Calculated properties

diffusion Monte Carlo on cohesion (with LDA's fixed nodes, against r2SCAN) run on Rb₂Ba₆Sb₅HO (I4/mcm, no. 140) finished: correction by diffusion Monte Carlo to the cohesive energy = -0.13 eV per atom